We ran r²SCAN+SOC on Ag substituting for Zn in TiAuZnGa in Pmmm (1 in 8) and found that its N(E) within ~0.4 eV of E_F is 0.585 states/eV per atom.
When Ga incorporated on the Ge sublattice in ScAgGe in P-6m2, #187 (1/12 substitution) is calculated with DFT-HSE06, the N(E) within ~0.4 eV of E_F is 0.173 states/eV per atom.
When neutral antisite Rh on the La sublattice in LaRuRhAs2 in I-4m2, #119 (25 atoms per supercell) is calculated with DFT-PBEsol, the N(E) within ~0.4 eV of E_F is 0.523 states/eV per atom.
When a neutral Pt interstitial in Ca2Pt3PdSi4 in C222, #21 (30 atoms per supercell) is calculated with SCAN+rVV10, the N(E) within ~0.4 eV of E_F is 0.386 states/eV per atom.
When neutral interstitial O in Cd3S2Se in Immm, #71 (30 atoms per supercell) is calculated with DFT-PBEsol, the N(E) within ~0.4 eV of E_F is 0.057 states/eV per atom.
When In incorporated on the Bi sublattice (11-fold site) in a sheet of CuBi (1/16 substitution) is calculated with vdW-DF3-opt1, the N(E) within ~0.4 eV of E_F is 0.340 states/eV per atom.
We ran r²SCAN+D3(BJ) on Sr3Al2Si2 in Immm, #71 and found that its N(E) within ~0.4 eV of E_F is 0.286 states/eV per atom.
When YPd2Zn4 in P42/mnm, #136 is calculated with optB88-vdW, the N(E) within ~0.4 eV of E_F is 0.378 states/eV per atom.
When Sb incorporated on the Bi sublattice in Pt5GaBi in P4/mmm, #123 (1/4 substitution) is calculated with DFT-HSE06, the N(E) within ~0.4 eV of E_F is 0.199 states/eV per atom.
We ran DFT-HSE06 on P substituting for C in Mo3Al2C in P4132 (1 in 4) and found that its N(E) within ~0.4 eV of E_F is 0.507 states/eV per atom.
We ran DFT-HSE06 on a neutral Y-on-W antisite in Y3WO7 in C2221 (44-atom cell) and found that its N(E) within ~0.4 eV of E_F is 0.121 states/eV per atom.
We ran DFT-HSE06 on Hf incorporated on the Ti sublattice (site 2 of 3) in Ti5Ru6Zn in C2/m, #12 (1/10 substitution) and found that its N(E) within ~0.4 eV of E_F is 0.360 states/eV per atom.